Calculated properties

According to PBEsol, Hf2Zr3NbN6 [P3m1] (+3.6% shear strain between [1-100] and [0001]) has an average distance from each atom to its closest neighbor of 2.212 Å, a distance from hafnium to the closest atom in its first coordination shell of 2.193 Å and a first-shell Hf bond distance (max.) of 2.345 Å. According to Tersoff (force field), Si7C [P3m1] (-1.6% [11-20] uniaxial strain) has a cell volume per atom of 17.3 Å³ per atom.